DFT results

rigid-ion Morse (force field) gives orthorhombic perovskite SrZrO3 [Pnma] ((001) biaxial strain, ε = +2%) a strain energy Es of 9.935 meV/atom and a mean in-plane stress σ∥ (positive = tensile) of 5.567 GPa.
revTPSS predicts that rhombohedral MgCdS2 [R3m] (uniaxial strain ε = -0.5% along [0001]) has a strain energy Es of 0.144 meV/atom and a tension-positive uniaxial stress of -0.332 GPa.
r²SCAN gives monoclinic GaAlB2N4 [Pm] ((010) biaxial strain, ε = -1.5%) a strain energy Es of 8.462 meV/atom and a mean in-plane stress σ∥ (positive = tensile) of -10.76 GPa.
non-SCC DFTB (tight binding) gives low cristobalite (SiO2) ([001] axis strained by +3%, remaining dimensions unchanged) a strain energy Es of 1.526 meV/atom and a tension-positive uniaxial stress of 1.227 GPa.
rigid-ion Morse (force field) predicts that rhombohedral MgAl2TiO6 [R3] (uniaxial strain ε = -2.4% along [0001]) has a strain energy Es of 5.662 meV/atom and a tension-positive uniaxial stress of -8.024 GPa.
r²SCAN gives monoclinic Ba2Ag5LaSe5S [Cm] (+1% biaxial strain parallel to (010), zero out-of-plane strain) a strain energy Es of 1.777 meV/atom and a mean in-plane stress σ∥ (positive = tensile) of 1.060 GPa.
PET-OMAD-S (machine-learned potential) gives trigonal GaAl3AsSb3 [P3m1] (uniaxial strain ε = +2.4% along [0001]) a strain energy Es of 4.992 meV/atom and a tension-positive uniaxial stress of 2.405 GPa.
PBEsol predicts that orthorhombic Mg3ZnO4 [Pmmm] ((001) biaxial strain, ε = -1.2%) has a strain energy Es of 3.301 meV/atom and a mean in-plane stress σ∥ (positive = tensile) of -4.559 GPa.
LDA predicts that cubic Si4C3Ge [P-43m] ((001) biaxial strain, ε = -3%) has a strain energy Es of 23.25 meV/atom and a mean in-plane stress σ∥ (positive = tensile) of -10.55 GPa.
r²SCAN predicts that tetragonal RuIn3 [P42/mnm] ([110] axis strained by +2.4%, remaining dimensions unchanged) has a strain energy Es of 6.776 meV/atom and a tension-positive uniaxial stress of 3.904 GPa.
PBEsol predicts that rock-salt PbS ([110] axis strained by +1%, remaining dimensions unchanged) has a strain energy Es of 0.667 meV/atom and a tension-positive uniaxial stress of 0.999 GPa.
GFN1-xTB (tight binding) gives SnSi2 [I-4m2] (-2% biaxial strain in the (001) plane) a strain energy Es of 6.007 meV/atom and a mean in-plane stress σ∥ (positive = tensile) of -1.950 GPa.
AM05 gives rhombohedral SrCaS2 [R-3m] ((10-10) biaxial strain, ε = +2%) a strain energy Es of 6.556 meV/atom and a mean in-plane stress σ∥ (positive = tensile) of 2.059 GPa.
r2SCAN+rVV10 predicts that BN [Fmm2] (+6.75% shear strain between [001] and [100]) has a strain energy Es of 45.84 meV/atom and a shear stress component of 24.40 GPa.
PBEsol gives BaTiNb2O8 [P-3m1] (-1.5% uniaxial strain along [11-20]) a strain energy Es of 0.971 meV/atom and a tension-positive uniaxial stress of -1.227 GPa.
rVV10 gives Hf2Zr2S3Se5 [P3m1] (+3% biaxial strain in the (0001) plane) a strain energy Es of 18.02 meV/atom and a mean in-plane stress σ∥ (positive = tensile) of 3.712 GPa.
MS0 gives CuPt-ordered Ga2PAs ((0001) biaxial strain, ε = -0.5%) a strain energy Es of 0.702 meV/atom and a mean in-plane stress σ∥ (positive = tensile) of -1.034 GPa.
rVV10 predicts that vulcanite CuTe ((001) biaxial strain, ε = +1.5%) has a strain energy Es of 2.260 meV/atom and a mean in-plane stress σ∥ (positive = tensile) of 0.925 GPa.
PET-OMat-S (machine-learned potential) gives tetragonal Cd2SnSiP4 [I-4] ((110) biaxial strain, ε = -1.2%) a strain energy Es of 2.586 meV/atom and a mean in-plane stress σ∥ (positive = tensile) of -1.490 GPa.
vdW-DF3-opt2 predicts that tetragonal BeHgS2 [P-4m2] (uniaxial strain ε = -2.25% along [001]) has a strain energy Es of 2.021 meV/atom and a tension-positive uniaxial stress of -1.409 GPa.
PBEsol gives hexagonal BaSi2 [P6/mmm] ((11-20) biaxial strain, ε = -3%) (remark: doubtful) a strain energy Es of 13.10 meV/atom.
MACE-MPA-0+D3(BJ) (machine-learned potential) gives orthorhombic Ga3AlAs2Sb2 [Pmm2] ((100) biaxial strain, ε = +0.8%) a strain energy Es of 1.206 meV/atom and a mean in-plane stress σ∥ (positive = tensile) of 0.932 GPa.
PBEsol predicts that BeHg2ZnTe4 [R3m] (-1.2% biaxial strain in the (10-10) plane) has a strain energy Es of 2.165 meV/atom and a mean in-plane stress σ∥ (positive = tensile) of -0.982 GPa.
rVV10 predicts that orthorhombic B4P3N [Imm2] ((010) biaxial strain, ε = +2%) has a strain energy Es of 19.89 meV/atom and a mean in-plane stress σ∥ (positive = tensile) of 10.13 GPa.